## O substituting for C close to the interface of SiO<sub>2</sub> with the polar 4H-SiC surfaces, 3.6 Å into the 4H-SiC from interface 2, the C face, (000-1), of 4H-SiC against SiO2, at a site bonded to 4 Si
DFT-HSE06 results
remark: one site in one model; one charge is only metastable; this method missed its lab check
Franck–Condon level for -1 → 0 above the valence band top of 4H-SiC: 3.23 eV
lattice relaxation energy following the vertical -1 → 0 transition: 0.17 eV
total mass-weighted displacement, 0/-1: 0.6 amu^½ Å

## entrance-channel complex of the gas-phase IrCl(CO)<sub>3</sub> + Al(C<sub>2</sub>H<sub>5</sub>)<sub>3</sub> → Ir(C<sub>2</sub>H<sub>5</sub>)(CO)<sub>3</sub> + Al(C<sub>2</sub>H<sub>5</sub>)<sub>2</sub>Cl exchange reaction, singlet
PW6B95-D3(BJ)//ωB97X-D3(BJ) results
remark: not checked against measurements
enthalpy relative to the separated reactants at 298 K: -62.5 kJ/mol

## a single Ta adatom on monolayer h-BN under 1.5% of biaxial tension
transition-state theory on PBEsol with r2SCAN+rVV10's prefactor results
remark: the same calculation in r2SCAN+rVV10 missed its lab check on barriers; functionals disagree on its spin
jump rate per path along the easiest diffusion direction at 25 °C: 830000 s⁻¹
jump rate per path along the easiest diffusion direction at 100 °C: 1.2e+07 s⁻¹
jump rate per path along the easiest diffusion direction at 250 °C: 2.4e+08 s⁻¹
jump rate per path along the easiest diffusion direction at 400 °C: 1.3e+09 s⁻¹

## bare Pd(111), ordered monolayer of the thiol C8H18S (R-SH → RS* + ½ H2, R = octyl), 3.81 molecules per nm², 1 per cell
optB88-vdW on rev-vdW-DF2 geometries results
remark: this kind of calculation missed its lab check; r2SCAN+rVV10's magnetism here may be an artefact; such changes were mostly too negative; noisy by about 0.05 eV
work function change upon coating: -1.59 eV

## ZrSi<sub>2</sub> (#63), vacancy-assisted Ru migration, on Zr's site, paired with a vacancy of Zr, axes c < a < b
RPBE on r2SCAN geometries results
remark: not checked against measurements
vacancy–solute binding energy, positive for attraction: 0.17 eV

## pristine Rh(111), band of the antisymmetric C-H stretch of CH2 bonded to C and Rh (one mode per cell) at the reacting site after the step ZnEt2 → ZnEt* + Et*, 1.0 nm² cell
r2SCAN+rVV10 results
remark: not checked against measurements; the product may have lower forms
infrared band strength per cell for out-of-plane polarisation: 0.1 km/mol

## amorphous Ga2O3, O atom (bonded to 3 Ga; 3.84 Å from the defect) at interstitial H (charge -1; as H on metal; nearest metals Ga at 1.5 Å, Ga at 2.6 Å, Ga at 2.6 Å, Ga at 2.7 Å and Ga at 3.4 Å)
DFT-r2SCAN results
remark: such values missed their lab check; a learned potential made the glass; usually not the lowest form at this charge
oxygen-17 quadrupolar coupling C_Q: 5.83 MHz
quadrupolar asymmetry: 0.54

## Mo (#229), cleavage along a (100) plane decorated with He interstitials, 2.52 He per nm² or 1 per 4 primitive cells of the plane, neutral cell, cut between atomic planes 1.58 Å apart
DFT-r2SCAN results
remark: not checked against measurements; r2SCAN probably overstates the clean faces' magnetism
change in rigid work of separation per He atom relative to the pure crystal: -4.65 eV
critical cleavage stress σ<sub>c</sub> for rigid separation: 31.4 GPa
relative change in maximum cleavage stress compared with the pristine crystal: -26.7 %

## β polymorph of Ga<sub>2</sub>O<sub>3</sub> (C2/m) with 6.3×10²⁰ vanadium atoms per cm³ in place of 1.67% of its gallium atoms, periodic array of neutral dopants, site beside 6 O, at the undoped r2SCAN lattice, no spin-orbit coupling
DFT-r2SCAN results
remark: not checked against measurements
average energy of the next-to-lowest majority-spin V d band within the conduction band, from the valence band edge: 5.65 eV
second-lowest majority-spin V d conduction-band level bottom above the VBM: 5.35 eV
top of the second-lowest spin-majority V d sub-band lying in the conduction band relative to the valence band maximum: 5.97 eV
filling of the second-lowest majority-spin V d level in the conduction band: 0.0 %
percentage of the second-lowest majority-spin V d level in the conduction band residing on the V atom: 44 %

## gaseous As(NEtMe)2(OH), name: bis(ethylmethylamino)(hydroxy)arsine
binary-encounter-Bethe (BEB) theory on Hartree-Fock orbitals with an ωB97M-V threshold results
remark: not checked against measurements
electron-impact ionization rate constant (Maxwellian EEDF, T<sub>e</sub> = 2 eV): 6.9e-16 m³/s
electron-impact ionization rate constant (Maxwellian EEDF, T<sub>e</sub> = 3 eV): 4.8e-15 m³/s
electron-impact ionization rate constant (Maxwellian EEDF, T<sub>e</sub> = 5 eV): 3e-14 m³/s
electron-impact ionization rate constant (Maxwellian EEDF, T<sub>e</sub> = 10 eV): 1.6e-13 m³/s

## SiBr<sub>4</sub> + TiCl<sub>4</sub> → SiBr<sub>3</sub>Cl + TiBrCl<sub>3</sub> (gas-phase ligand exchange)
r2SCAN-D4//ωB97X-D3(BJ) results
remark: not checked against measurements
Δ<sub>r</sub>H(298 K): -6.6 kJ/mol

## clean tungsten (110) surface, ordered monolayer of the alcohol C10H5F17O (R-OH → RO* + ½ H2, R = 1H,1H,2H,2H-perfluorodecyl), 2.83 molecules per nm², 1 per cell
rev-vdW-DF2 results
remark: not checked against measurements
reaction energy per molecule relative to the uncoated surface and gas-phase molecules (negative = favorable): -2.27 eV
SAM formation energy per area vs the unfunctionalized surface and gas-phase precursor (favorable when negative): -6.4 eV/nm²
work function Φ of the uncoated substrate: 5.08 eV

## porous organosilicate glass (SiCOH) with a CH3:Si ratio of 2:3 (Si<sub>27</sub>C<sub>18</sub>O<sub>45</sub>H<sub>54</sub> model), reaction Si-O + H2S → Si-SH + H-O of one molecule with one Si-O bond, at one 1.63 Å bond picked as typical, with the attacked Si bonded to 3 O and 1 C, and the leaving O to 2 Si at an angle of 143° to the bond
PBE0-D3(BJ) on r2SCAN+rVV10 geometries results
remark: the same calculation in r2SCAN+rVV10 missed its lab check on reaction energies; the glass is a bond-switching model
E(product) − E(empty glass) − E(free molecule): 0.70 eV

## cubic GaAs, O–Ga defect pair (O<sub>As</sub>–Ga<sub>As</sub>), charge 0, spin 1/2, about C1 symmetry, nucleus: Ga with 4 Ga at 2.37 to 2.50 Å, part of the defect and with the most spin
r2SCAN on HSE06 geometries results
remark: the isotropic part lacks core polarization; in a test radical the isotropic part was over 25% off the all-electron value
A<sub>iso</sub>(⁶⁹Ga): -83.4 MHz
anisotropic part (A∥ − a<sub>iso</sub>)/2 of the ⁶⁹Ga hyperfine interaction: 77.7 MHz

## TiBr4 adsorbed on Al-terminated γ-TiAl(110) precovered with 8.8 CH3 per nm², 1.37 nm² cell
r2SCAN+rVV10//rev-vdW-DF2 results
remark: the same calculation in rev-vdW-DF2 missed its lab check on clean surfaces; the surface itself rearranges; the energy of spin polarization is rev-vdW-DF2's; the layer rearranges into a lower form than its reference; the search may have missed a lower arrangement of the layer; may include a further rebuilding of the surface; the layer is metastable; the slab's lower magnetic state isn't used
adsorption energy E<sub>ads</sub> (negative = bound): -0.67 eV

## amorphous In-Ga-Zn oxide (In:Ga:Zn = 2:1:1), O atom (bonded to 3 In; 2.89 Å from the defect) at an O vacancy holding one H (charge -1; as H on metal; the missing O was bonded to 1 In, 1 Ga and 1 Zn; nearest metals Ga at 1.5 Å, In at 1.8 Å, Zn at 2.1 Å, In at 3.6 Å and In at 3.6 Å)
DFT-r2SCAN results
remark: such values missed their lab check; a learned potential made the glass; it may ionize in a larger cell; metals trap two of the electrons, and in HSE06 such forms are almost never as stable as charge +1
oxygen-17 quadrupolar coupling C_Q: 4.61 MHz
quadrupolar asymmetry: 0.09

## monoclinic (P21/c) ZrO2 with Gd on 12.5% of the cation sites and compensating vacancies on 3.12% of the O sites, clamped to the polar phase's (001) plane at +2% biaxial strain, in its own lowest orientation, one quasi-random Zr28Gd4O62 cell
r2SCAN+rVV10 results
remark: not checked against measurements
average low-frequency dielectric constant at constant strain: 19.7
static permittivity normal to the film at fixed strain, with its long axis in the film's plane and its twofold axis in the film's plane: 21.9
mean electronic dielectric constant: 4.73
smallest principal component of the clamped static dielectric tensor: 17.1
middle principal static relative permittivity at fixed strain: 20.1
ε<sub>max</sub>^S (static, largest principal value): 21.9

## gaseous La(allyl)3, name: tris(allyl)lanthanum
G0W0@ωB97X-D3(BJ)//ωB97X-D3(BJ) results
remark: not checked against measurements
binding energy of occupied level 7 counted down from the HOMO, degenerate levels counted once: 14.4 eV
binding energy of occupied level 8 counted down from the HOMO, degenerate levels counted once: 15.8 eV
binding energy of occupied level 9 counted down from the HOMO, degenerate levels counted once: 18.2 eV
binding energy of occupied level 10 counted down from the HOMO, degenerate levels counted once: 21.1 eV
binding energy of occupied level 11 counted down from the HOMO, degenerate levels counted once: 23.5 eV
binding energy of occupied level 12 counted down from the HOMO, degenerate levels counted once: 24.2 eV

## β-Si<sub>3</sub>N<sub>4</sub>(0001) slab capped with 6.0 NH<sub>2</sub>/nm² and 6.0 NH/nm², etch step (*N)2(*NH)Si(CH3) + HF(g) + H2O(g) → (*N)2SiF(CH3)···*NH2 + H2O(g) (HF adding across the Si-N back bond (to *NH), with H2O as the proton's relay), 1.50 nm² cell
transition-state theory on RPBE//r2SCAN+rVV10 results
remark: r2SCAN+rVV10 missed its lab check on barriers; a proton is already shared or passed in the adsorbed state; the products lie above the transition state
base-10 logarithm of the first-order rate constant in s⁻¹ for reaction of the adsorbed reactant at 25 °C: -16.5
base-10 logarithm of the first-order rate constant in s⁻¹ for reaction of the adsorbed reactant at 250 °C: -4.4
base-10 logarithm of the first-order rate constant in s⁻¹ for reaction of the adsorbed reactant at 600 °C: 2.0

## amorphous indium gallium oxide with an atomic In:Ga ratio of 1:5, Ga atom (neighbours O at 1.84, 1.85, 1.90 and 1.91 Å; nearest metal Ga at 3.07 Å; 3.9 Å from the defect) at an O vacancy holding one H (charge 0; as H on metal; the missing O was bonded to 1 In and 2 Ga; nearest metals Ga at 1.8 Å, Ga at 2.2 Å, In at 2.2 Å, Ga at 2.9 Å and Ga at 3.3 Å)
DFT-r2SCAN results
remark: not checked against measurements; a learned potential made the glass; it may ionize in a larger cell; this method's Ga and In couplings were 30 to 70% too small in two measured radicals; the isotropic part lacks core polarization; this form is never the stable one in HSE06
isotropic average Tr(A)/3 of the ⁶⁹Ga hyperfine tensor: 140 MHz
⁶⁹Ga hyperfine tensor eigenvalue closest to zero: 130 MHz
⁶⁹Ga hyperfine tensor eigenvalue of second-largest magnitude: 132 MHz
principal ⁶⁹Ga HFCC (largest in magnitude): 158 MHz

## 3C-SiC (F-43m), Cu on Si's site, charge -1, 2 unpaired electrons, no free-carrier scattering
HSE06 (partly with r2SCAN force constants) + T-matrix and Boltzmann transport results
remark: the same calculation in r2SCAN missed its lab check on dopants that give free carriers; the defect's scattering is probably a little low; leaves out scattering by the defect's spin or reorientation; may not be converged in the phonon mesh; rough, as its electronic state depends on the k-points
lattice contribution to the thermal conductivity at 300 K with 1 × 10¹⁷ defects per cm³: 533 W m-1 K-1
κ<sub>ph</sub> (T = 300 K, n<sub>def</sub> = 1 × 10¹⁸ cm⁻³): 486 W m-1 K-1
lattice thermal conductivity at 300 K for a defect concentration of 1 × 10¹⁹ cm⁻³: 341 W m-1 K-1
κ<sub>latt</sub>(300 K) at a defect concentration of 1×10²⁰ cm⁻³: 147 W m-1 K-1

## monoclinic ZrO<sub>2</sub> (#14), N–N defect pair (N<sub>O</sub>–N<sub>O</sub>), charge +1, spin 1/2, on the O site with 3 Zr at a mean 2.09 Å and the O site with 3 Zr at a mean 2.09 Å, about C1 symmetry, nucleus: N with 1 N at 1.35 Å and 3 Zr at 2.21 to 2.22 Å, part of the defect, 1.35 Å from the atom with the most spin
r2SCAN on HSE06 geometries results
remark: in a test radical the isotropic part was over 25% off the all-electron value
a<sub>iso</sub>(¹⁴N): 10.5 MHz
nitrogen-14 anisotropic hyperfine parameter (A∥ − a)/2: 13.0 MHz

## amorphous phase of In-Ga-Zn-O with 1:3:6 cation stoichiometry, random O atom, defect-free
r2SCAN with a full core hole results
remark: such values missed their lab check; a learned potential made the glass
mean O K-edge absorption onset over 64 sites (cross-section threshold 0.25 Mb, 1 eV broadening, calibrated to the measured ZnO peak): 532.27 eV
lowest O K-edge XAS onset energy among 64 sites (at a cross section of 0.25 Mb, broadened by 1 eV, aligned to the experimental ZnO peak): 531.07 eV
onset energy E<sub>onset</sub> of the O K absorption edge at 0.25 Mb (largest of 64 site values, 1 eV broadening, calibrated against the measured ZnO peak): 533.49 eV
1σ dispersion in the onset position of the oxygen K absorption edge over 64 sites: 0.44 eV
O K-edge absorption onset averaged over the 8 sites bonded to 2 Ga and 1 Zn (0.25 Mb threshold, 1 eV broadening, calibrated to the measured ZnO peak): 532.61 eV
O K-edge absorption onset averaged over the 3 sites bonded to 2 Ga and 2 Zn (0.25 Mb threshold, 1 eV broadening, calibrated to the measured ZnO peak): 533.10 eV

## cubic diamond (C), vacancy–Mg defect pair (V<sub>C</sub>–Mg<sub>C</sub>), charge -1, spin 3/2, about C2h symmetry, nucleus: C with 4 C at 1.53 to 1.55 Å, 2.41 Å from the atom with the most spin, mean of 4 alike, the higher in isotropic coupling's size of 2 such
DD-PBE0 on HSE06 geometries results
remark: the ground state is unsure
carbon-13 contact hyperfine coupling: 6.82 MHz
dipolar ¹³C hyperfine coupling constant T (A∥ = a<sub>iso</sub> + 2T): 1.19 MHz
Voronoi spin population of the atom: 0.025 electrons

## RuTi (Pm-3m), interstitial N, under 1 bar each of NH3 and H2, if no compound forms
PBEsol on rescaled r2SCAN geometries results
remark: not checked against measurements; beyond the dilute limit, so only a formal value
common logarithm of the equilibrium N-to-host atom ratio in solid solution at 800 °C: -0.8

## bare Ir(111) surface, surface Ir atom (bonded to 9 Ir, and to C of the adsorbate; 0.2 Å above the adsorbate-free surface's top heavy atom) beside the adsorbed product of the step W(CO)6 → W(CO)5* + CO*, coverage 0.98 per nm²
r2SCAN on r2SCAN+rVV10 geometries results
remark: the product may have lower forms
atoms-in-molecules (AIM) charge on Ir in the ground state: 0.10 e
QTAIM charge of Ir in the presence of the core hole, including the hole's charge: -0.06 e

## gaseous SnH2F2, name: difluorodihydridotin
G0W0@ωB97X-D3(BJ)//ωB97X-D3(BJ) results
remark: not checked against measurements
binding energy of occupied level 2 counted down from the HOMO, degenerate levels counted once: 14.0 eV
binding energy of occupied level 3 counted down from the HOMO, degenerate levels counted once: 14.4 eV
binding energy of occupied level 4 counted down from the HOMO, degenerate levels counted once: 15.2 eV
binding energy of occupied level 5 counted down from the HOMO, degenerate levels counted once: 15.2 eV
binding energy of occupied level 6 counted down from the HOMO, degenerate levels counted once: 15.4 eV
binding energy of occupied level 7 counted down from the HOMO, degenerate levels counted once: 18.6 eV

## clean copper (100) surface, ordered monolayer of the phosphonic acid C11H23O3P (R-PO(OH)2 → RPO3H* + ½ H2, R = undec-10-enyl)
optB88-vdW on rev-vdW-DF2 geometries results
remark: this kind of calculation missed its lab check; at one density or more, a proton has passed between the heads, so the equation gives their average form
surface coverage that minimizes the energy per molecule (out of 3.94, 4.51 and 5.26): 4.51 molecules/nm²

## wurtzite AlN (#186), Sc–Ca defect pair (Sc<sub>Al</sub>–Ca<sub>Al</sub>), charge 0, spin 1/2, about C1 symmetry
PBEsol on HSE06 geometries results
integrated spin density summed over all Al sites: 0.02 electrons
integrated spin density summed over all Ca sites: 0.05 electrons
integrated spin density summed over all N sites: 0.94 electrons
integrated spin density summed over all Sc sites: 0.00 electrons

## wurtzite ZnO, Bi substituting for Zn, charge +2, spin 1/2, about C3v symmetry, nucleus: O with 4 Zn at 1.93 to 1.98 Å, 5.3 Å from the atom with the most spin, mean of 3 alike
DFT-HSE06 results
¹⁷O Fermi contact term: -2.74 MHz
electron–nuclear dipolar coupling constant T for ¹⁷O (A∥ = A<sub>iso</sub> + 2T): -0.68 MHz
¹⁷O quadrupolar coupling constant C<sub>Q</sub>: -0.41 MHz
η<sub>EFG</sub>: 0.31
Voronoi spin population of the atom: 0.004 electrons
spin-up minus spin-down p occupation in the atom's PAW sphere: 0.003 electrons

## bare Ru(0001), band of the C-C stretch of CH bonded to two C and Ru (mixed with the C-C stretch of CH bonded to two C; the lower in wavenumber of 2 such; one mode per cell) at the reacting site before the step C5H5* + H* → CpH (earlier: CpH dissociates at a bond to H), 1.0 nm² cell
r2SCAN+rVV10 results
remark: not checked against measurements
infrared band strength per cell for out-of-plane polarisation: 2.0 km/mol

## hydroxylated monoclinic HfO2(-111), with 2.3 terminal OH and 2.3 bridging OH per nm², C atom (in C8H10O2Ru; bonded to O and Ru; one of 2 alike) of the adsorbed product of the step Ru(dmbd)(CO)3 → Ru(dmbd)(CO)2* + CO (dmbd = 2,3-dimethylbutadiene), coverage 0.76 per nm²
r2SCAN+rVV10 results
remark: the product may have lower forms
C–O bond length: 1.15 Å
C–Ru bond length: 1.88 Å
height above the topmost non-hydrogen atom of the adsorbate-free surface: 2.7 Å